Calculated properties

- GeSi₂O₆ [#5], O-site N (N_O) (site 2 of 3), 16.7% N: HSE06@PBE theoretical largest gap near E_F 2.815 eV, theoretical ε(lowest unoccupied) − ε(highest occupied) 2.773 eV, net spin magnetic moment per cell 1 μB, maximum local spin moment 0.296 μB
- RhCo [R-3m]: DFT-PBEsol (remark: doubtful) spin polarisation in the vicinity of the Fermi level -27.72 %
- AlBN₂ [#156], neutral N vacancy (V_N) (next to 1 B), under -1% of biaxial strain in the (0001) plane, 36-atom cell: DFT-r2SCAN net spin magnetic moment per cell 1 μB, maximum local spin moment 0.285 μB
- ScGa₂Al₃N₆ [#12]: HSEsol theoretical band-gap energy 4.06 eV